- ordered Ta₀.₈Nb₀.₂ (001) surface (space group I4/m, No. 87), slab thickness = 9.8 Å: DFT-HSE06 mean density of states in a window of roughly ±0.2 eV centred on E_F 0.623 states/eV per atom
- Ga₂Pd₆Sc (100) surface (space group C2/m, No. 12), slab thickness = 7.6 Å: vdW-DF-cx mean density of states in a window of roughly ±0.2 eV centred on E_F 0.503 states/eV per atom
- Al₄Ir₃ (0001) surface (space group R3̄m, No. 166), slab thickness = 13.5 Å: r2SCAN+rVV10+SOC mean density of states in a window of roughly ±0.2 eV centred on E_F 0.405 states/eV per atom
- Zr6N5 (space group C2/m), (110) surface, 9.3 Å film: HISS mean density of states in a window of roughly ±0.2 eV centred on E_F 0.354 states/eV per atom
- GaPt₂YGe (100) surface (space group P4/nmm, No. 129), slab thickness = 8.3 Å: BEEF-vdW (remark: doubtful) mean density of states in a window of roughly ±0.2 eV centred on E_F 0.489 states/eV per atom
- In₂Pd (111) surface (space group Fm3̄m, No. 225), slab thickness = 7.3 Å: DFT (LDA) (remark: doubtful) mean density of states in a window of roughly ±0.2 eV centred on E_F 0.479 states/eV per atom
- Co₂Cr (space group Cmcm, No. 63): TM mean density of states in a window of roughly ±0.2 eV centred on E_F 1.123 states/eV per atom
- CuMgCa (space group P6̄2m, No. 189): vdW-DF3-opt1 mean density of states in a window of roughly ±0.2 eV centred on E_F 0.608 states/eV per atom